With PBEsol, we obtain for a S atom occupying a Cl lattice site (SCl) (site 1 of 3) in K₆Cl₅Br (C2/m) (20% S-doped) a net spin magnetic moment per cell of 1 Bohr magnetons. Calculations on an In atom occupying a Si lattice site (InSi) in γ-Ni₂SiO₄ (site fraction 1/4) with PBEsol yield a net spin magnetic moment per cell of 15.03 Bohr magnetons and a highest spin moment of any atom of 1.518 Bohr magnetons. With PBE, we obtain for Sb substituting for Ge in Ge2SiN4 (I-42d) (1 in 8) (remark: doubtful: the moment doesn't fit the electron count, so bands are partly filled on this k-mesh) a net spin magnetic moment per cell of 0.629 Bohr magnetons and a highest spin moment of any atom of 0.118 Bohr magnetons. Calculations on Ta substituting for Sn in SnSSe (P-3m1) (25% Ta) with B3LYP (remark: doubtful) yield a net spin magnetic moment per cell of 0.375 Bohr magnetons and a highest spin moment of any atom of 0.294 Bohr magnetons. With PBE, we obtain for a P atom occupying a Si lattice site (PSi) (site 7 of 11) in SnSi₁₁ (P3m1) (site fraction 1/44) (remark: doubtful) a net spin magnetic moment per cell of 0.482 Bohr magnetons and a highest spin moment of any atom of 0.019 Bohr magnetons. With PBE, we obtain for a neutral W-on-Pb antisite in PbWO4 (C2/c) (24-atom cell) a net spin magnetic moment per cell of 2 Bohr magnetons and a highest spin moment of any atom of 1.597 Bohr magnetons. With PBEsol, we obtain for a B atom occupying a C lattice site (BC) in BaCO₃ (C2/m) (25% B-doped) (remark: doubtful) a net spin magnetic moment per cell of 1 Bohr magnetons and a highest spin moment of any atom of 0.175 Bohr magnetons. Calculations on a Hg atom occupying a Tl lattice site (HgTl) (next to 3 Se and 1 Tl) in ordered TlGaSe₁.₅Te₀.₅ (P3m1) (site fraction 1/8) with PBE+D3(BJ) (remark: doubtful) yield a net spin magnetic moment per cell of 0.480 Bohr magnetons and a highest spin moment of any atom of 0.059 Bohr magnetons. With LDA, we obtain for a neutral vacant Ge site (VGe) (site 4 of 9) in ordered Ge₀.₉Si₀.₁ (Cm) (periodic cell with 30 atoms) (remark: doubtful) a net spin magnetic moment per cell of 0.107 Bohr magnetons and a highest spin moment of any atom of 0.022 Bohr magnetons. With PBE, we obtain for O substituting for N (site 1 of 4) in GaAl3N4 (Pm) (1 in 16) a net spin magnetic moment per cell of 0.968 Bohr magnetons and a highest spin moment of any atom of 0.247 Bohr magnetons. Calculations on a neutral vacant Sn site (VSn) in ordered Sn₀.₅Ge₀.₂₅Si₀.₂₅O₂ (Cmmm) (periodic cell with 24 atoms) with PBE (remark: doubtful: the moment doesn't fit the electron count, so bands are partly filled on this k-mesh) yield a net spin magnetic moment per cell of 1.045 Bohr magnetons and a highest spin moment of any atom of 0.270 Bohr magnetons. Calculations on a neutral Sc vacancy (site 1 of 3) in ScInN2 (Pmm2) (24-atom cell) with PBEsol (remark: doubtful: the moment doesn't fit the electron count, so bands are partly filled on this k-mesh) yield a net spin magnetic moment per cell of 2.358 Bohr magnetons and a highest spin moment of any atom of 0.291 Bohr magnetons. Calculations on Ge substituting for B (site 3 of 3) in AlBP2 (P3m1) (1 in 9) with HSE06 (remark: doubtful) yield a net spin magnetic moment per cell of 0.500 Bohr magnetons and a highest spin moment of any atom of 0.072 Bohr magnetons. Calculations on a Sn atom occupying a Sb lattice site (SnSb) in pyrargyrite (Ag₃SbS₃) (R3c) (site fraction 1/6) with PBEsol (remark: doubtful) yield a net spin magnetic moment per cell of 0.004 Bohr magnetons and a highest spin moment of any atom of 0.000 Bohr magnetons. With r²SCAN+D3(BJ)-ATM, we obtain for a P atom occupying an O lattice site (PO) (next to 2 Cd and 4 Mg) in ordered Mg₀.₅Cd₀.₂₅Zn₀.₂₅O (P4/mmm) (site fraction 1/16) (remark: doubtful) a net spin magnetic moment per cell of 0.259 Bohr magnetons and a highest spin moment of any atom of 0.057 Bohr magnetons. With PBE, we obtain for a neutral Sr vacancy (site 3 of 3) in Sr5CdO6 (Pmmm) (24-atom cell) a net spin magnetic moment per cell of 1.995 Bohr magnetons and a highest spin moment of any atom of 0.258 Bohr magnetons. Calculations on a neutral Ta vacancy in ferroelectric LiTaO3 (R3c) (40-atom cell) with PBE yield a net spin magnetic moment per cell of 5 Bohr magnetons and a highest spin moment of any atom of 1.004 Bohr magnetons. With PBE, we obtain for a neutral vacant Cl site (VCl) in ordered Cs₀.₅Rb₀.₅Cl₀.₅I₀.₅ (P4mm) (periodic cell with 32 atoms) (remark: doubtful: the moment doesn't fit the electron count, so bands are partly filled on this k-mesh) a net spin magnetic moment per cell of 0.748 Bohr magnetons and a highest spin moment of any atom of 0.008 Bohr magnetons. With PBE, we obtain for a neutral Li interstitial in NaLiNb2O6 (R3) (40-atom cell) a net spin magnetic moment per cell of 1 Bohr magnetons and a highest spin moment of any atom of 0.194 Bohr magnetons. Calculations on a Cl atom occupying an O lattice site (Cl_O) in Sr₂GaVO₆ (Fm3̄m) (site fraction 1/24) with PBEsol yield a net spin magnetic moment per cell of 1 Bohr magnetons and a highest spin moment of any atom of 0.977 Bohr magnetons. With r2SCAN, we obtain for a neutral vacant Al site (VAl) (site 2 of 6) in ordered AlP₀.₅As₀.₅ (Pm) (periodic cell with 24 atoms) (remark: doubtful: the cell, or its vacuum, may be too small for this result) a net spin magnetic moment per cell of 0.998 Bohr magnetons and a highest spin moment of any atom of 0.226 Bohr magnetons. With SCAN, we obtain for a N atom occupying an O lattice site (NO) (next to 2 Sc) in ScPb₂NbO₆ (Amm2) (16.7% N-doped) a net spin magnetic moment per cell of 0.982 Bohr magnetons and a highest spin moment of any atom of 0.280 Bohr magnetons. With PBE, we obtain for a neutral vacant Ga site (VGa) (site 1 of 2) in InGa₂Al₃N₆ (P3m1) (periodic cell with 36 atoms) (remark: doubtful: the moment doesn't fit the electron count, so bands are partly filled on this k-mesh) a net spin magnetic moment per cell of 2.039 Bohr magnetons and a highest spin moment of any atom of 0.686 Bohr magnetons. Calculations on a P atom occupying a S lattice site (PS) in ordered PbS₀.₅Se₀.₅ (R3̄m) (25% P-doped) with PBE (remark: doubtful) yield a net spin magnetic moment per cell of 0.406 Bohr magnetons and a highest spin moment of any atom of 0.050 Bohr magnetons. Calculations on a neutral vacant Ni site (VNi) in Na₂NiO₂ (Immm) (periodic cell with 35 atoms) with PBEsol yield a net spin magnetic moment per cell of 2 Bohr magnetons and a highest spin moment of any atom of 0.338 Bohr magnetons. Calculations on a neutral Sb vacancy (3-fold site) in Bi2Sb2S3Te3 (Cm) (30-atom cell) with revPBE+D3 (remark: doubtful: the moment doesn't fit the electron count, so bands are partly filled on this k-mesh) yield a net spin magnetic moment per cell of 0.575 Bohr magnetons and a highest spin moment of any atom of 0.147 Bohr magnetons. Calculations on a Pb atom occupying an In lattice site (PbIn) in YScInN₃ (P3m1) (site fraction 1/4) with WC (remark: doubtful: the moment doesn't fit the electron count, so bands are partly filled on this k-mesh) yield a net spin magnetic moment per cell of 0.543 Bohr magnetons and a highest spin moment of any atom of 0.108 Bohr magnetons. Calculations on a neutral vacant Al site (VAl) (site 2 of 4) in ordered In₀.₅Al₀.₅P (R3m) (periodic cell with 48 atoms) with PBE+D3 (remark: doubtful: the moment doesn't fit the electron count, so bands are partly filled on this k-mesh) yield a net spin magnetic moment per cell of 2.122 Bohr magnetons and a highest spin moment of any atom of 0.461 Bohr magnetons. With r2SCAN, we obtain for Ce substituting for In in corundum-type In2O3 (R-3c) (1 in 12) (remark: doubtful: the moment doesn't fit the electron count, so bands are partly filled on this k-mesh) a net spin magnetic moment per cell of 0.698 Bohr magnetons and a highest spin moment of any atom of 0.669 Bohr magnetons. Calculations on a neutral vacant N site (VN) (next to 4 Si) in ordered Ge₀.₅Si₂.₅N₄ (R3̄m) (periodic cell with 28 atoms) with TPSS yield a net spin magnetic moment per cell of 0.920 Bohr magnetons and a highest spin moment of any atom of 0.181 Bohr magnetons. With LDA, we obtain for a neutral vacant Si site (VSi) (site 1 of 2) in ordered Mg₀.₅Zn₀.₅SiN₂ (Pc) (periodic cell with 32 atoms) (remark: doubtful: the moment doesn't fit the electron count, so bands are partly filled on this k-mesh) a net spin magnetic moment per cell of 2.928 Bohr magnetons and a highest spin moment of any atom of 0.665 Bohr magnetons. With HSE06, we obtain for O substituting for N (next to 3 Ge) in Ge3Si3N8 (P-6) (6.25% O) (remark: doubtful) a net spin magnetic moment per cell of 0.000 Bohr magnetons and a highest spin moment of any atom of 0.000 Bohr magnetons.